| compound | space group | functional | K_0 [GPa] |
|---|---|---|---|
| Ti7Nb6 | R-3m, no. 166 | SevenNet-l3i5 (machine-learned potential) | 116 |